First-principles data

hexagonal Se4 Ta1 V1 (space group #187), alternating spin-up and spin-down (10-10) planes | vdW-DF-cx (remark: doubtful) | D(E) averaged from about 0.4 eV below to about 0.4 eV above EF 0.732 states/eV per atom
spinel nickel cobalt sulfide, uniaxial [110] strain of +1.6%, laterally clamped | DFT (PBE) | D(E) averaged from about 0.4 eV below to about 0.4 eV above EF 0.553 states/eV per atom
orthorhombic Ag11 Cu1 Sn4 (space group #38) | DFT (PBE) | D(E) averaged from about 0.4 eV below to about 0.4 eV above EF 0.273 states/eV per atom
Zr4S2SeTe5 (space group Pm), on the lattice of Mo4S2SeTe5 | rev-vdW-DF2 (remark: doubtful) | D(E) averaged from about 0.4 eV below to about 0.4 eV above EF 0.840 states/eV per atom
trigonal Ge7 Pb3 Sn2 (space group #156) | r²SCAN+rVV10 | D(E) averaged from about 0.4 eV below to about 0.4 eV above EF 0.217 states/eV per atom
orthorhombic Al1 As4 B3 (space group #44), pressure: 1.5 GPa | DFT-LDA | D(E) averaged from about 0.4 eV below to about 0.4 eV above EF 0.155 states/eV per atom
Mg2CeCu9 (space group P63/mmc) | r2SCAN meta-GGA | D(E) averaged from about 0.4 eV below to about 0.4 eV above EF 0.780 states/eV per atom
Ge (space group Fm-3m), at 1.5 GPa | DFT-LDA | D(E) averaged from about 0.4 eV below to about 0.4 eV above EF 0.435 states/eV per atom | enthalpy difference with respect to the cubic diamond structure 250.8 meV per atom
orthorhombic Cr1 O9 W2 (space group #65), keeping the W2MoO9 lattice | r2SCAN meta-GGA (remark: doubtful) | D(E) averaged from about 0.4 eV below to about 0.4 eV above EF 0.266 states/eV per atom
hexagonal Cr1 N3 Sr3 (space group #176), pressure: 10 GPa | vdW-DF-cx | D(E) averaged from about 0.4 eV below to about 0.4 eV above EF 0.304 states/eV per atom
tetragonal Cd1 Fe1 Te2 (space group #115), +3% (001) biaxial strain | DFT (PBE) (remark: doubtful) | D(E) averaged from about 0.4 eV below to about 0.4 eV above EF 0.695 states/eV per atom
trigonal Co8 Mo1 Nb2 Ta1 (space group #156) | DFT (PBEsol) | D(E) averaged from about 0.4 eV below to about 0.4 eV above EF 1.486 states/eV per atom | degree of spin polarisation around EF -6.07 % | largest on-site spin moment 0.599 Bohr magnetons
VNb2TaO8 (space group P2/m), +1% uniaxial strain along [100] | BLYP (remark: doubtful) | D(E) averaged from about 0.4 eV below to about 0.4 eV above EF 0.444 states/eV per atom | degree of spin polarisation around EF 34.09 % | largest on-site spin moment 1.737 Bohr magnetons
monoclinic C4 Nb1 Ta4 V3 (space group #6) | DFT-LDA | D(E) averaged from about 0.4 eV below to about 0.4 eV above EF 0.455 states/eV per atom
orthorhombic PtSi (platinum silicide) (space group #62), keeping the NiSi lattice | DFT (PBE) | D(E) averaged from about 0.4 eV below to about 0.4 eV above EF 0.211 states/eV per atom
cubic Ni2 Si1 Ta3 (space group #227) | r2SCAN meta-GGA (remark: doubtful: the average over energy may be far from the value at the Fermi level itself, and can even change the other way) | D(E) averaged from about 0.4 eV below to about 0.4 eV above EF 0.778 states/eV per atom